Simulation summary

Crystal  Symmetry  Theory  Remark  Formation energy per atom [eV atom⁻¹]
tetragonal Hf<sub>2</sub>WC<sub>3</sub>  I4/mmm  DFT (r2SCAN)  doubtful: it includes the strain energy of another functional's geometry  -0.70